First-principles data

Formula  System  Functional  Remark  Result
Mo(C2H5)F3(ads) → MoF3(ads) + C2H5(ads) on Mo(110)  -  harmonic transition-state theory on optB88-vdW//rev-vdW-DF2  the same calculation in rev-vdW-DF2 missed its lab check on barriers  log10(k_f/s⁻¹) at 200 °C 8.3; log10(k_f/s⁻¹) at 300 °C 9.1; log10(k_f/s⁻¹) at 400 °C 9.8; log10 of the reverse reaction rate per site in s⁻¹ at unit coverages and 300 °C 7.3
reaction tmm* + O* → CH2C(CH)CH2* + OH* on Ru(10-15)  tmm: trimethylenemethane  harmonic transition-state theory on r2SCAN+rVV10//rev-vdW-DF2  the same calculation in rev-vdW-DF2 missed its lab check on barriers  log10 of the forward rate constant in site⁻¹ s⁻¹ at 200 °C and unit coverages -3.0; log10 of the forward rate constant in site⁻¹ s⁻¹ at 300 °C and unit coverages -0.1; log10 of the forward rate constant in site⁻¹ s⁻¹ at 400 °C and unit coverages 1.9; log10 of the reverse reaction rate per site in s⁻¹ at unit coverages and 300 °C -1.2